Computed values

compound  symmetry  method  magnitude of the Ta quadrupole coupling constant [MHz]  highest-frequency Ta NQR line [MHz]
Li3Ca2TaO6  #12  r²SCAN  307  60.7